With r²SCAN, we obtain for interstitial N at the coincidence interface of Si-terminated CoSi2(111) with bcc Ta(110) (lowest-energy interstice, 1 solute/1.22 nm², 5:8 surface cells, 24.7° twist, 0.5% and -1.5% strain in Ta) (remark: not checked against measurements; an idealized interface, with no sites tried inside the Ta) a segregation energy, E_seg, with the solute at an interstitial site in bulk CoSi2 as reference (negative for attraction) of -3.83 eV. Calculations on Sn on W's site in WO3 (P21/c) with r²SCAN (remark: this charge state isn't settled) yield a shortest Sn–O separation, defect charge +2 of 1.93 Å, a displacement of Sn from the lattice site in charge state +2 of 0.66 Å, a shortest Sn–O separation, defect charge +1 of 1.94 Å, a displacement of Sn from the lattice site in charge state +1 of 0.53 Å, a shortest Sn–O separation, defect charge -2 of 1.99 Å and a displacement of Sn from the lattice site in charge state -2 of 0.09 Å.